Computed values

PET-OMat-S (machine-learned potential) gives Au5In (space group R32, No. 155) a mean atomic volume of 18.6 Å3/atom. DFT (r2SCAN) gives RuCu2Al4 (space group Cmmm) a ρ of 5.579 g/cm³, a mean nearest-neighbor separation of 2.526 Å, an a-axis length of 6.051 Å, a cell parameter along the b axis of 8.107 Å, a c of 4.078 Å and an average distance from the Ru site to its 12 nearest neighbors of 2.649 Å. DFT-PBEsol predicts that Sc3RhCo2Ge3 (space group Amm2, No. 38) has a formation energy from the elements of -0.84 eV atom⁻¹. rigid-ion Morse (force field) gives Zn2NiO3 (space group P-3m1, No. 164) (remark: without LO-TO splitting) a maximum zone-center phonon frequency (no LO-TO splitting) of 702 cm^-1.